Simulation summary

Compound & Space group & System & Theory & Remark & Result \\
\hline
CuPt-ordered Ga₀.₅Al₀.₅As & - & under uniaxial strain of -1.5% in the [1-100] direction & GFN1-xTB (tight binding) & - & E_strain 1.294 meV per atom; uniaxial stress (tension positive) -1.195 GPa \\
tetragonal Al₂YLaO₆ & I-42m & uniaxially strained by +1.6% along [100], zero transverse strain & PET-OMat-S (machine-learned potential) & - & E_strain 2.740 meV per atom; uniaxial stress (tension positive) 4.982 GPa \\
2H-SiC & P6₃mc & (0001) in-plane biaxial strain of +0.75% & PBE & - & E_strain 2.021 meV per atom; ⟨σ_∥⟩ (tension positive) 4.257 GPa \\
trigonal ordered In₀.₅Ga₀.₅N & P3m1 & under uniaxial strain of -1.5% in the [1-100] direction & GFN1-xTB (tight binding) & - & E_strain 1.085 meV per atom; uniaxial stress (tension positive) -1.567 GPa \\
LuLaIr6B4 & P6/mmm & +1.5% uniaxial strain along [0001] & PET-OMat-S (machine-learned potential) & - & E_strain 1.509 meV per atom; uniaxial stress (tension positive) 2.420 GPa \\
hexagonal V₃Ga₃N₈ & P-6 & under uniaxial strain of -1.6% in the [11-20] direction & revPBE & doubtful: it includes the strain energy of another functional's geometry & E_strain 3.606 meV per atom \\
monoclinic NiCo₃Si₄ & P2₁ & (100) in-plane biaxial strain of +4.5% & PET-OMat-S (machine-learned potential) & - & E_strain 43.98 meV per atom; ⟨σ_∥⟩ (tension positive) 13.14 GPa \\
rhombohedral Ti₈C₅ & R-3m & +3% biaxial (0001) strain at constant perpendicular cell length & GFN1-xTB (tight binding) & - & E_strain 31.14 meV per atom; ⟨σ_∥⟩ (tension positive) 12.62 GPa \\
rhombohedral AlGaIn₂Se₆ & R3 & under uniaxial strain of +1% in the [0001] direction & PBE & - & E_strain 0.575 meV per atom; uniaxial stress (tension positive) 0.800 GPa \\
wurtzite InAs & - & (0001) in-plane biaxial strain of +3% & LDA & - & E_strain 17.53 meV per atom; ⟨σ_∥⟩ (tension positive) 3.349 GPa \\
PtSSe & - & two-dimensional structure, biaxially strained in plane by -3% & PBEsol & - & E_strain 22.77 meV per atom; average in-plane stress (tensile positive) -3.308 N/m \\
tetragonal InSc₂YN₄ & I-4m2 & (001) in-plane biaxial strain of +0.75% & PBEsol & - & E_strain 1.553 meV per atom; ⟨σ_∥⟩ (tension positive) 2.656 GPa \\